First-principles data

formula  symmetry  system  functional  result
Ti2HfCN2  Imm2  -  DFT (PBE)  near-Fermi-level density of states (DOS, window half-width ≈ 0.2 eV) 0.363 states/eV per atom
Cu4AuAgSn4  Pm  in the Pd4AuAgSn4 lattice  vdW-DF-cx  near-Fermi-level density of states (DOS, window half-width ≈ 0.2 eV) 0.359 states/eV per atom
NiZrP2  P4/nmm  -  TPSS  near-Fermi-level density of states (DOS, window half-width ≈ 0.2 eV) 0.396 states/eV per atom
RhCu  P-6m2  (0001)-plane biaxial strain: -1%  revPBE  near-Fermi-level density of states (DOS, window half-width ≈ 0.2 eV) 1.295 states/eV per atom; Fermi velocity averaged over the Fermi surface 2.843 10⁵ m/s; near-EF spin polarization -10.82 %